When hexagonal NaNbS₂ [P6₃/mmc] is calculated with hybrid DFT (HSE06), the calculated band gap is 1.14 eV.